{"compound": "NbVNiRh", "space_group": "Pmmm", "method": "r2SCAN", "states at the Fermi level per eV per atom of its element (Nb 4d)": 0.71, "states at the Fermi level per eV per atom of its element (V 3d)": 1.07, "states at the Fermi level per eV per atom of its element (Ni 3d)": 0.49, "states at the Fermi level per eV per atom of its element (Rh 4d)": 0.40}
{"compound": "Zr3Rh2Ir", "space_group": "Cmmm", "method": "r2SCAN", "states at the Fermi level per eV per atom of its element (Zr 4d)": 0.85, "states at the Fermi level per eV per atom of its element (Rh 4d)": 0.75, "states at the Fermi level per eV per atom of its element (Ir 5d)": 0.59}
{"compound": "BaPd5Bi3", "space_group": "Cmcm", "method": "r2SCAN", "states at the Fermi level per eV per atom of its element (Ba 5d)": 0.41, "states at the Fermi level per eV per atom of its element (Pd 4d)": 0.30, "states at the Fermi level per eV per atom of its element (Bi 6s)": 0.042, "states at the Fermi level per eV per atom of its element (Bi 6p)": 0.51}
{"compound": "Ru2HfSn", "space_group": "P4/mmm", "method": "r2SCAN", "states at the Fermi level per eV per atom of its element (Ru 4d)": 0.093, "states at the Fermi level per eV per atom of its element (Hf 5d)": 0.006, "states at the Fermi level per eV per atom of its element (Sn 5s)": 0.002, "states at the Fermi level per eV per atom of its element (Sn 5p)": 0.008}